At the r2SCAN with HSE06 band edges + a polaron self-interaction correction level, the Ga_Sn defect in tetragonal rutile SnO₂ (remark: this method missed its lab check on levels) shows a 0–0 transition energy for electron capture starting from charge state 0 of 1.90 eV, a structural relaxation energy after a defect of charge 0 captures an electron of 0.98 eV, a mean phonon energy E_ph for capture of an electron by the 0 charge state of 55 meV, a lower bound on the HR factor for electron capture at charge 0 of 17.9, a classical ΔE_b for nonradiative electron capture at charge 0 of 0.22 eV and an emission FWHM at room temperature for electron capture in charge state 0 of 0.61 eV. According to transition-state theory on rev-vdW-DF2//r2SCAN+rVV10, tricarbonyl(1,3-cyclohexadiene)ruthenium adsorbed on bare Mo(110) (1.12 nm² cell, gas at 10 Pa) (remark: this method missed its lab check on desorption) has a log10 of the equilibrium fractional coverage by the intact molecule at 250 °C, ignoring reactions of 0.0. At the r2SCAN+rVV10 level, an unsupported (110) nanosheet comprising 8 cationic layers of m-HfO₂ (P21/c) (in-plane lattice relaxed, with areas as cut, bare) (remark: not checked against measurements; the k-mesh can miss a band edge) shows an electron affinity from the bulk CBM, averaged over both surfaces of 1.69 eV. According to PBEsol ΔSCF on r2SCAN+rVV10 geometries, an N atom (in C4H12NSi; bonded to 2 C and Si, and to Si of the surface) of reacted SiH3(NEt2) (split into C4H12NSi (on Co and Si) and H (on Co and Si)) on clean CoSi₂(111) with the surface stacking sequence Si/Co/Si (coverage 0.91 per nm²) (remark: not checked against measurements; other products may be lower) has a core-level N 1s binding-energy shift (relative to N bonded to 2 C and Si in gaseous SiH3(NEt2), after adding the adsorbate-free surface's work function) of 0.33 eV. At the transition-state theory with Eckart tunneling on PBE0-D3(BJ)//ωB97X-D3(BJ) level, the gas-phase silylation reaction Al(CH₃)₂Cl + SiH₂Cl₂ → Al(SiHCl₂)(CH₃)₂ + HCl (remark: not checked against measurements) shows a log10 of the high-pressure-limit rate constant (cm³ molecule⁻¹ s⁻¹) at 100 °C of -34.3, a log10 of the high-pressure-limit rate constant (cm³ molecule⁻¹ s⁻¹) at 200 °C of -30.1, a log10 of the high-pressure-limit rate constant (cm³ molecule⁻¹ s⁻¹) at 300 °C of -27.3 and a log10 of the high-pressure-limit rate constant (cm³ molecule⁻¹ s⁻¹) at 400 °C of -25.3. According to DFT (PBEsol), the V_Ta defect in hexagonal TaSi₂ [P6₂22] (remark: the same calculation in r2SCAN missed its lab check on diffusion in compounds) has an effective defect formation energy in the stoichiometric compound at 300 °C of 2.10 eV. At the r2SCAN with HSE06 band edges level, interstitial Ru in diamond-cubic Ge [Fd-3m] (in the growth that favours it most, with chemical potentials relative to the elements of -0.82 eV for Ru) (remark: an unsure finite-size correction; a lower state may be missing; the defect may not keep this charge in a larger cell; not checked against measurements) shows a defect formation energy ΔH_D,q (q = +3, E_F = E_V) of 4.75 eV. According to DFT (r2SCAN), an additional silver atom in the amorphous Ti₃₈B₂₅N₃₇ matrix (relaxed from the largest voids, mean over sites) (remark: this method missed its lab check; a learned potential made the glass; single hops understate the barrier to diffusion) has a lowest single-hop migration barrier of 1.27 eV and a solution energy at the saddle point of the lowest-barrier hop, relative to bulk Ag of 3.23 eV. According to DFT (r2SCAN), Ge at the Σ5 (210)[001] symmetric tilt grain boundary in fcc Cu (substituting for Cu 1.7 Å from the boundary plane, one solute atom per 0.86 nm²) (remark: this method missed its lab check) has a solute binding energy relative to a substitutional site in bulk Cu, negative if bound of -0.14 eV. According to LAK ΔSCF on r2SCAN geometries, an O atom (neighbours Ga at 1.84 Å (which has 4 O), Zn at 1.95 Å (4 O), In at 2.09 Å (5 O); 2.58 Å from the defect) at an O vacancy holding one H (charge +1; as H on metal; the missing O was bonded to 1 In, 1 Ga and 1 Zn; nearest metals Zn at 2.0 Å, Ga at 2.0 Å, In at 2.5 Å, Ga at 2.7 Å and Ga at 3.1 Å) in amorphous InGaZnO4 (remark: not checked against measurements; a learned potential made the glass; without the cell's charged background, about 0.2 eV higher per unit of positive charge) has an O 1s core-level shift (CLS) from the mean O binding energy in the pristine film of 0.48 eV. At the r2SCAN-D4/SMD//B3LYP-D4 level, silicon–nitrogen bond rupture in a cluster model of polysilazane or hydrogen-rich nitride, SiH₃-NHSiH₃, through acid hydrolysis with the H₃O⁺ ion in aqueous media (3 further explicit waters, etchant at 1 mol/L, associative path) (remark: this method missed its lab check; the change with temperature is unreliable; rough, as its top isn't a saddle; ωB97M-V's Si-N barriers are far below those from measured etch rates) shows a per-bond log10 TST rate (rate in s⁻¹) for 1 M etchant at T = 80 °C of 5.4 and a per-bond log10 TST rate (rate in s⁻¹) for 1 M etchant at T = 160 °C of 5.5. At the ωB97M-V//ωB97X-D3(BJ) level, the gas-phase dissociative ionization e⁻ + Ti(iPr)(OMe)3 → Ti(OMe)3⁺ + iPr + 2 e⁻ (remark: not checked against measurements) shows a thermodynamic threshold energy at 0 K of 8.78 eV. According to B2GP-PLYP-D3(BJ)//ωB97X-D3(BJ), the dissociation of gaseous InH₃(PH₃) into InH₃ and PH₃ (remark: not checked against measurements) has a bond dissociation energy D_0 of 0.45 eV. According to one-shot HSE06 on r2SCAN+rVV10 orbitals and geometries, a free-standing (-111) film of 5 cation layers cut from monoclinic (P21/c) ZrO2 (with 2 × (O replaced by NH) on each face per 44 Å² cell) (remark: not checked against measurements; sensitive to the arrangement of H; the k-mesh can miss a band edge) has an ionisation energy (mean of both faces) of 6.21 eV, a mean electron affinity of the two faces of 1.37 eV and a calculated electronic band gap (counting any surface states) of 4.85 eV. According to r2SCAN+rVV10, one H2 molecule in amorphous Ga2O3 (at one cell's lowest site, centred 2.31 Å from the nearest atom of the undisturbed glass, closest contact H to O 2.18 Å, at rest) (remark: a learned potential made the glass; for the intact gas, which may also react with the glass; a lower site may be missing) has a net AIM charge on the molecule of -0.01 e, a molecular bond length of 0.745 Å, a Δr_max of the host atoms of 0.20 Å and a strain energy stored in the glass of 0.07 eV. According to CCSD(T)//ωB97X-D3(BJ), the gas-phase dissociative ionization e⁻ + BH2(OiPr) → BH2⁺ + OiPr + 2 e⁻ (remark: not checked against measurements) has a thermodynamic threshold energy at 0 K of 14.32 eV. According to transition-state theory on optB88-vdW//r2SCAN+rVV10, triethylaluminium adsorbed on bare W(110) slab (1.13 nm² cell) (remark: not checked against measurements; a lower, reacted state exists) has an Arrhenius activation energy for molecular desorption (250 °C) of 2.13 eV, a log10 k_des (k_des in s⁻¹) for desorption of the intact molecule at 150 °C of -5.3, a log10 k_des (k_des in s⁻¹) for desorption of the intact molecule at 250 °C of -0.4, a log10 k_des (k_des in s⁻¹) for desorption of the intact molecule at 350 °C of 2.8 and a log10 k_des (k_des in s⁻¹) for desorption of the intact molecule at 450 °C of 5.2. At the DD-PBE0 on r2SCAN geometries level, an additional copper atom in the amorphous Ge₂As₃Se₅ matrix (charge -1, Fermi level at mid-gap, mean over cells' lowest sites) (remark: not checked against measurements; a learned potential made the glass; the guest binds to a flaw of the glass in some cells; the glass settled further in some cells) shows a solution energy relative to a free Cu atom of -2.79 eV. At the r2SCAN+rVV10//rev-vdW-DF2 level, the dissociation of adsorbed CH₃CH₂CH₂ into adsorbed CH₃CHCH₂ and adsorbed H on the Si-terminated (021) surface of C49-TiSi₂ (indexed with a < c < b) (remark: not checked against measurements) shows a ΔE_rxn (species adsorbed separately) of 0.28 eV. At the transition-state theory on optB88-vdW//r2SCAN+rVV10 level, bis(cyclopentadienyl)ruthenium adsorbed on a full inhibitor layer of (dimethylamino)trimethylsilane (bound by SiMe3(NMe2) → SiC5H14N* + ½ H2; 1.9 per nm²), less one molecule per cell, on bare Ru(0001) slab (1.57 nm² cell) (remark: not checked against measurements; with estimated vibrations) shows an Arrhenius activation energy for molecular desorption (250 °C) of 0.93 eV, a log10 k_des (k_des in s⁻¹) for desorption of the intact molecule at 150 °C of 6.2, a log10 k_des (k_des in s⁻¹) for desorption of the intact molecule at 250 °C of 8.4 and a log10 k_des (k_des in s⁻¹) for desorption of the intact molecule at 350 °C of 9.8. According to scalar-relativistic r2SCAN, an isolated system of one neutral silver atom and one neutral iodine atom (lowest electronic state found, positive if the I end is positive) has a dipole moment μ at an interatomic distance of 2.4 Å of -4.39 D. According to r2SCAN+rVV10, the etch step (*O)2SiF2 + H2O(g) → (*O)SiF2(OH) + *OH (H2O breaking the Si-O back bond) on α-quartz SiO2(0001) with 9.7 F per nm² (1.44 nm² cell) (remark: not checked against measurements) has an E_ads of the reactant (negative if bound) of -0.36 eV and an E(product) − E(separated reactants) of -0.22 eV. At the harmonic transition-state theory on rev-vdW-DF2 level, CH₃CH₂C(ads) → CH₃CHC(ads) + H(ads) on Al-terminated Al₃Ti(110) (remark: this method missed its lab check on barriers) shows a 200 °C forward rate constant, log10(k/s⁻¹) of 7.7, a 300 °C forward rate constant, log10(k/s⁻¹) of 8.5, a 400 °C forward rate constant, log10(k/s⁻¹) of 9.1 and a log10 of the reverse rate constant in s⁻¹ at 300 °C, per site at unit coverages of 10.1. At the ωB97M-V/SMD//B3LYP-D4 level, the Si–N bond-breaking step in wet etching of silicon nitride by aqueous HF in the presence of H₃O⁺ (Si(OH)-NH at one corner of a Si₄(NH)₆ cage cluster, H at the others) (3 further explicit waters, etchant at 1 mol/L, its parts already together, an alternative to the lowest path found, associative path) (remark: this method missed its lab check; ωB97M-V's Si-N barriers are far below those from measured etch rates) shows a free energy of activation ΔG_act (25 °C, max. rise from reactants or any prior minimum) of 15.8 kJ mol⁻¹. At the rev-vdW-DF2//r2SCAN+rVV10 level, trisilylamine adsorbed on 4H-SiC(0001), with one H on each top Si atom (coverage 1.02 per nm², intact) (remark: not checked against measurements) shows an adsorption energy E_ads (negative = exothermic) of -0.36 eV. According to PBEsol ΔSCF on r2SCAN geometries, interstitial H next to interstitial H in alpha-SnO [P4/nmm] (charge 0, atom: O with 4 Sn at 2.19 to 2.25 Å, 2.3 Å from the defect) (remark: such values missed their lab check) has an O 1s binding energy shift with respect to the pristine bulk of -0.08 eV. According to harmonic transition-state theory on rev-vdW-DF2, the reaction Ni(CO)4* → Ni(CO)3* + CO* on Al/Ni-terminated NiAl(110) precovered with 5.3 CH3 per nm² (0.94 nm² cell) (remark: this method missed its lab check on clean surfaces' barriers; counts from the reactant's rearranged layer; the top may be too high, as its layer is in a higher form than the reactant's; any barrier to entering the layer is left out; may be too fast, as any rise to the separated fragments isn't counted) has a log10 γ (reaction probability per gas-phase collision with the surface, no blocking by the layer, 300 °C) of -3.2. According to r2SCAN+rVV10, wurtzite Al₀.₆₇Sc₀.₃₃N in which Zn replaces 6.25% of the cations and 2.08% of the N sites are left vacant for charge compensation (stress-free, one quasi-random Al29Sc16Zn3N47 cell) (remark: this method missed its lab check) has an electromechanical coupling coefficient k_t² of 21.5 %. At the rev-vdW-DF2 level, CH₃C(CH₂)CH₂ adsorbed on the (100) facet of RuAl with Al as the terminating layer (remark: this method missed its lab check) shows a ΔE_f [CH₄(g)/H₂(g) reference] of 2.43 eV. At the RPBE//r2SCAN+rVV10 level, the reaction AlI* + 2 F* → Al vacancy + AlF2I(g) at a top Al atom (originally bonded to 5 F) on glassy AlF₃ (1.39 nm² cell) (remark: not checked against measurements; one site of one small amorphous model) shows a desorption energy of the volatile etch product of 2.20 eV. According to r2SCAN+rVV10, an unsupported (111) nanosheet comprising 5 cationic layers of m-Hf₀.₅Zr₀.₅O₂ (P21/c) (Hf and Zr in alternate planes, with 1 NH3 taken up on each face per 49 Å² cell) (remark: not checked against measurements) has an interlayer relaxation between cation layers 1 and 2 relative to the bulk (numbered from the surface, averaged over both faces) of 0.0 % and an interlayer relaxation between cation layers 2 and 3 relative to the bulk (numbered from the surface, averaged over both faces) of 0.2 %. At the rev-vdW-DF2//r2SCAN+rVV10 level, the etch reaction PdCl2(s) + NH3(g) → PdCl2(NH3)(g) of bulk PdCl2 [Pnnm] (remark: only r2SCAN+rVV10 has a lab check's verdict) shows an overall reaction energy per atom removed of 1.10 eV.